Compound	Symmetry	Functional	Result
tetragonal As1 Cu4 La1 P2	#129	HSE06	calculated electronic band gap 0.00 eV
tetragonal As1 O4 Tb1	#141	r2SCAN+rVV10	modulus of rigidity 60 GPa; Young's modulus 158 GPa